Simulation summary

formula  space group  method  result
La6Cu3Ni  Amm2, orthorhombic  PBEsol  density of electronic states g(E) within roughly 0.4 eV on either side of the Fermi level 1.109 states/eV per atom; max. Γ phonon freq. (computed cell) 126.5 1/cm
LaCu2ZnHg  F222, orthorhombic  HSE06  density of electronic states g(E) within roughly 0.4 eV on either side of the Fermi level 0.493 states/eV per atom; enthalpy of mixing ΔH_mix from the I4/mmm end members LaCu2Zn2 and LaCu2Hg2 0.453 meV atom⁻¹